ordered Ga0.5Al0.5P (space group P3m1, No. 156)
functional: GGA-PBE
ΘD (elastic): 467.9 K

In6P5As (space group C222, No. 21)
functional: GFN1-xTB (tight binding)
ΘD (elastic): 249.1 K

Ni (space group Fm-3m, No. 225)
functional: LDA
ΘD (elastic): 529.9 K
measured: Debye temperature = 375 K (fcc, mean value)

ordered Si1.5Ge1.5N4 (space group C2, No. 5)
functional: PET-MAD-S 1.6 (machine-learned potential)
ΘD (elastic): 804.6 K

AlB2-type MgB2 (space group P6/mmm)
functional: r²SCAN
ΘD (elastic): 1076 K
measured: Debye temperature = 965 K (polycrystal, calorimetric)

rhombohedral Bi (space group R-3m)
functional: GGA-PBE
ΘD (elastic): 107.7 K
measured: Debye temperature = 119 K (rhombohedral)

In2Au (space group Fm-3m, No. 225)
functional: GGA-PBEsol
ΘD (elastic): 174.6 K
measured: Debye temperature = 187 K (CaF2 type, calorimetric, from 1.4-4.2 K heat capacity, low-temperature calorimetry)

B2AlN3 (space group Imm2, No. 44)
functional: SevenNet-l3i5 (machine-learned potential)
ΘD (elastic): 1187 K